At the r²SCAN+rVV10 level, a (11-20)-oriented AcI₃ surface (P6₃/m, hexagonal) shows an E_surf of 0.2 J/m². At the DFT (r2SCAN) level, AgCu₂S₂TaTe₂ (Cmm2, orthorhombic) shows a ρ_calc of 5.92 g/cm³, an E_compound − E_competing phases of 33 meV atom⁻¹ and a cohesive energy per atom of 4.12 eV atom⁻¹. According to DFT (r2SCAN), C₂PbSi (P3m1, trigonal) has a formation energy per atom of 0.8 eV atom⁻¹. According to DFT (r2SCAN), Ge₄In₃Ir₃ (Im-3m, cubic) has a formation energy per atom of -0.3 eV atom⁻¹. According to DFT (r2SCAN), CoNiSc (Imma, orthorhombic) has a max. atomic moment of 1.44 μ_B, a saturation magnetic polarisation J_s of 0.31 T, an abs((N_↑ − N_↓)/(N_↑ + N_↓)) at E_F of 44 % and a lowest energy among non-FM spin configurations, referenced to FM of 15.6 meV per magnetic atom. At the r²SCAN+U level, Mg3Ni4MnO8 (I4/mmm) shows a formation energy per atom of -2.0 eV atom⁻¹. According to DFT (r2SCAN), GaPd₂Si (P2₁, monoclinic) has a net spin moment of 0.0 μB/atom. At the DFT (r2SCAN) level, GeKRhS₃Se (R-3, rhombohedral) shows a cell volume per atom of 26 A^3/atom.